DFT results

[r2SCAN+rVV10//rev-vdW-DF2] loss of one Br atom from adsorbed Al(CH3)Br2 to the surface, forming Al(CH3)Br* and Br*, on Al-terminated Al3Ti(110) (remark: the same calculation in rev-vdW-DF2 missed its lab check): reaction barrier measured from the adsorbed reactant = 0.15 eV, ETS relative to the gas-phase reactant = -1.81 eV
[CCSD(T)//ωB97X-D3(BJ)] electron-induced loss of a singly charged chlorine cation from gas-phase BCl(NH2) leaving neutral B(NH2) and 2 free electrons (remark: not checked against measurements): 0 K thermochemical limit for the reaction = 16.50 eV